crystal & space group & system & functional & remark & result \\
\hline
α-SnO & - & Vac_O–Hᵢ center, charge +1, atom: Sn with 3 O at 2.16 to 2.20 Å, 2.3 Å from the defect & r2SCAN ΔSCF & such values missed their lab check, which had only other elements; the H fills the vacancy & core-level Sn 3d binding-energy shift (relative to the perfect crystal) 0.17 eV; initial-state part of the Sn 3d shift (relative to the perfect crystal) 0.34 eV; final-state (screening) part of the Sn 3d shift (relative to the perfect crystal) -0.17 eV \\
monoclinic HfO₂ & P2₁/c, monoclinic & Nb_Hf–Sn_Hf center, charge +1, atom: Sn with 7 O at 2.02 to 2.52 Å, part of the defect & r2SCAN ΔSCF & such values missed their lab check, which had only other elements & core-level Sn 3d binding-energy shift (relative to Sn on Hf's site at charge 0) 0.18 eV; initial-state part of the Sn 3d shift (relative to Sn on Hf's site at charge 0) 0.18 eV; final-state (screening) part of the Sn 3d shift (relative to Sn on Hf's site at charge 0) 0.00 eV \\